Computed values

Q: What does DD-PBE0 on HSE06 geometries give for a nickel interstitial defect in corundum (alumina) (charge +1, spin 1/2, about Ci symmetry, nucleus: O with 4 Al at 1.88 to 2.05 Å and 1 Ni at 2.01 Å, 2.01 Å from the atom with the most spin, mean of 4 alike)?
A: The isotropic ¹⁷O hyperfine constant A_iso is -29.0 MHz, the A_dip(¹⁷O) (A∥ = A_iso + 2A_dip) is -6.00 MHz, the ¹⁷O quadrupolar coupling constant C_Q is 1.83 MHz and the integrated spin magnetization in the atom's Voronoi volume is 0.026 electrons.